DFT results

Q: What does r2SCAN+rVV10 give for C8H13NO3S [P2_1, No. 4]?
A: The nearest neighbours (H–N) is 1.02 Å, the nearest neighbours (C–H) is 1.09 Å, the nearest neighbours (C–O) is 1.20 Å and the nearest neighbours (C–S) is 1.79 Å.

Q: What does r2SCAN+U give for TiMn3La4O12 [P-1, No. 2]?
A: The log moment slope with log volume is 0.09 and the hydrostatic bulk modulus is 147 GPa.

Task: estimate the r2SCAN result for Al3ZnNi6 [P2_1/m, No. 11].
Answer: field gradient Vzz (Zn) 0.82 ×10²¹ V/m², field gradient's asymmetry (Zn) 0.98, quadrupole coupling size (Zn) 2.41 MHz and highest NQR line (Zn) 0.640 MHz

Task: estimate the r2SCAN result for NiTa4P [P4/mcc, No. 124].
Answer: mean interband ε2 from 800 to 2500 nm 41

Q: What does r2SCAN+rVV10 give for Y4SrTe6 [Cmcm, No. 63]?
A: The formation energy is -1.7 eV/atom.

Q: What does HSE06 give for C14H14Cl2FeN3O3 [P-1, No. 2]?
A: The calculated least direct gap is 3.37 eV.

Q: What does r2SCAN give for AuPd4Mg2Te [R-3m, No. 166]?
A: The colour CIELAB (L*) is 73, the colour CIELAB (a*) is 2, the colour CIELAB (b*) is -2 and the colour CIELAB (C*) is 3.

Task: estimate the r2SCAN result for Co6Ge2P [P-62m].
Answer: absorption of a small sphere in water (400 to 700 nm) 14 μm²/μm³ and absorption of a small sphere in water (700 to 1350 nm) 3.5 μm²/μm³

Q: What does r2SCAN give for MgFeCoP2 [I-4m2]?
A: The net magnetic moment is 0.0 μB/atom.

Q: What does r2SCAN+rVV10 give for SnAg2CsCl8 [P-1, No. 2]?
A: The electrons per atom (filled shells, Cs 5p) is 6.0, the band centre from the valence band top (filled shells, Cs 5p) is -6.74 eV, the electrons per atom (filled shells, Ag 4d) is 9.7, the band centre from the valence band top (filled shells, Ag 4d) is -2.58 eV, the electrons per atom (filled shells, Sn 5s) is 1.1 and the band centre from the valence band top (filled shells, Sn 5s) is -8.82 eV.

Q: What does r2SCAN give for Nb2ScB4 [Immm, No. 71]?
A: The states at the Fermi level is 0.23 per eV per atom.

Task: estimate the r2SCAN+U+rVV10 result for InMnCsCl4 [P2_1/m, No. 11].
Answer: mean electron effective mass 1.10 m_e